Computed values

rhombohedral Li2NbO6Os in #146 ((0001) in-plane biaxial strain of +1.2%) was studied in DFT (LDA), where its strain perpendicular to the (0001) plane equals -1.022 %.
Within DFT (PBEsol), rhombohedral ordered Cd0.2Zn0.8S in #160 ((0001) in-plane biaxial strain of +1.2%) is found to have a strain perpendicular to the (0001) plane of -0.801 %.
Within DFT (PBEsol), rhombohedral C5Hf2NbTa2 in #166 ((0001) in-plane biaxial strain of -1%) is found to have a strain perpendicular to the (0001) plane of 0.656 %.
hexagonal BrPTi in #187 ((0001) in-plane biaxial strain of -0.75%) was studied in rVV10, where its strain perpendicular to the (0001) plane equals 0.233 %.
Within DFT (PBEsol), InGaNSb in R3m (-1% biaxial strain in the (0001) plane) is found to have a strain perpendicular to the (0001) plane of 0.726 %.